According to DFT-PBE, HfSn3S8 (P-4m2) has a density of 4.676 g/cm3, a mean nearest-neighbor separation of 2.503 Å, a cell parameter a of 4.269 Å, a unit-cell parameter c of 15.41 Å and an average distance from the Sn site to its 4 nearest neighbors of 2.522 Å.